Simulation summary

At the r2SCAN+rVV10 level, sulfur-substituted Zn0.67Mg0.33O in the wurtzite structure at an anion-site concentration of 2.08% (unstressed, disorder represented by a single Zn32Mg16O47S quasirandom cell) shows a mean Bader charge on Zn atoms of 1.27 e, a mean Bader charge on Mg atoms of 1.74 e, a mean Bader charge on O atoms of -1.43 e and a mean Bader charge on S atoms of -1.04 e.
According to rev-vdW-DF2 on r2SCAN+rVV10 geometries, the reaction La-O + HF → La-F + H-O of one molecule with one La-O bond in glassy LaAlO3 (at a representative 2.59 Å La–O bond, with the attacked La coordinated by 7 O, and the leaving O by 1 Al and 3 La at 92°, 99° and 102° to that bond) (remark: the same calculation in r2SCAN+rVV10 missed its lab check on reaction energies; a learned potential made the glass; other bonds change too; the search is unsure in glasses with a metal; the molecule falls apart with no barrier) has a reaction energy relative to the gas-phase molecule and the pristine glass (negative = exothermic) of -0.44 eV.
At the ωB97M(2)//PBE0-D3(BJ) level, the gas-phase reaction Li(NEtMe) → LiH + MeN=CHMe (remark: not checked against measurements) shows a heat of reaction at 298 K (ΔH, negative if exothermic) of 132.2 kJ mol⁻¹.
According to rev-vdW-DF2, a substitutional oxygen impurity on a host site 0.7 Å below the stepped (211) face of iridium (optimized geometry has O off its nominal site) (remark: metastable, as the impurity lies over 1 eV lower away from the site) has a height of the oxygen atom over the uppermost atoms of the pristine surface of 0.21 Å, a shift of O from its lattice site of 2.07 Å, a r(O–nearest Ir) of 1.92 Å, a Bader charge on O of -0.69 e and a max. host atom displacement of 0.12 Å.